Simulation summary

## In5As4Sb (I-4)
r2SCAN+rVV10 results
remark: doubtful: it includes the strain energy of another functional's geometry
formation energy per atom: -0.32 eV atom⁻¹

## rhombohedral Ag2YInI6 (R3, No. 146)
PBEsol results
average electron effective mass: 0.58 mₑ

## tetragonal GaAl4As5 (I-4m2, No. 119)
HSE06 results
calculated E_gap: 2.07 eV

## orthorhombic HfPSe (Immm, No. 71)
r²SCAN results
mean atomic volume: 18.9 A^3/atom

## orthorhombic LiInF4 (Cmmm, No. 65)
HSE06 results
calculated lowest direct bandgap: 6.865 eV

## Pb2OSe (I-42d)
LDA results
remark: doubtful: it includes the strain energy of another functional's geometry
formation energy per atom: -0.67 eV atom⁻¹

## BaSrNBr (R3m)
PET-OMAD-S (machine-learned potential) results
formation energy per atom: -1.37 eV atom⁻¹

## tetragonal MgZnO2 (P4/mmm, No. 123)
optB88-vdW results
mean atomic volume: 9.8 A^3/atom

## trigonal CaScCu2Pb2 (P-3m1, No. 164)
mBEEF results
formation energy per atom: -0.44 eV atom⁻¹

## cubic Mg2HgGe (Fm-3m, No. 225)
PBEsol results
mean atomic volume: 19.7 A^3/atom

## trigonal Lu5YO9 (P3m1, No. 156)
PBEsol results
remark: without LO-TO splitting
maximum zone-center phonon frequency (no LO-TO splitting): 545 cm^-1

## trigonal BaTiNb2O8 (P-3m1, No. 164), uniaxially strained by -3% along [11-20]
PBEsol results
mean atomic volume: 16.5 A^3/atom